Calculated properties

When a neutral aluminum self-interstitial (Al_i) in trigonal LaPtAlO6 in P312 (27 atoms per supercell) is calculated with BEEF-vdW, the DOS within ~0.4 eV of EF is 0.492 states/eV per atom.

When Ba2IrZn6 in P-3m1 is calculated with OFR2, the DOS within ~0.4 eV of EF is 0.537 states/eV per atom.

When a nitrogen-on-germanium substitution (NGe) (next to 2 Ge and 2 Si) in orthorhombic Sn2SiGe3 in Pmm2 (1-in-12 replacement) is calculated with r2SCAN+SOC, the DOS within ~0.4 eV of EF is 0.184 states/eV per atom.

When Cu2Ag4ZnO8 in I4/mmm is calculated with SCAN, the DOS within ~0.4 eV of EF is 0.447 states/eV per atom.

We ran DFT-LDA on cubic Ni2In3Sn in Pn-3m (remark: doubtful) and found that its DOS within ~0.4 eV of EF is 0.487 states/eV per atom.

We ran HSEsol on a bismuth-on-antimony substitution (BiSb) (site 2 of 3) in triclinic GeSb3Se6 in P1 (1-in-9 replacement) (remark: doubtful: the cells may differ in a second way, such as a distortion that only some of them made, so their differences needn't come from the stated change) and found that its DOS within ~0.4 eV of EF is 0.356 states/eV per atom.

We ran r2SCAN+SOC on ScHf5N6 in C2/m and found that its DOS within ~0.4 eV of EF is 0.286 states/eV per atom.

When HfMoNi6 in P-6m2 is calculated with MGGAC, the DOS within ~0.4 eV of EF is 0.695 states/eV per atom.

We ran r2SCAN meta-GGA on PtPd2Tl in P4/mmm and found that its DOS within ~0.4 eV of EF is 0.765 states/eV per atom.

We ran DFT-LDA on a neutral Mg-on-Zn antisite in Mg2CoZn3 in R-3m (24-atom cell) and found that its DOS within ~0.4 eV of EF is 0.470 states/eV per atom.

We ran GGA-PBEsol on Be substituting for Pt in PtCu3 in Pm-3m (1 in 8) (remark: doubtful) and found that its DOS within ~0.4 eV of EF is 0.362 states/eV per atom.

We ran optB88-vdW on tetragonal ordered BaMg2In0.5Ga1.5 in P-4m2 and found that its DOS within ~0.4 eV of EF is 0.639 states/eV per atom.